Calculated properties

r²SCAN on HSE06 geometries gives the Sn$_\text{Si}$–H$_\text{i}$ center in Si (charge 0, spin 1/2, about C3v symmetry, nucleus: Si with 1 H at 1.56 Å, 3 Si at 2.34 to 2.35 Å and 1 Sn at 2.83 Å, 2.83 Å from the atom with the most spin) (remark: this charge is never the stable one; sensitive to the k-mesh) an integrated spin magnetization in the atom's Voronoi volume of 0.058 electrons.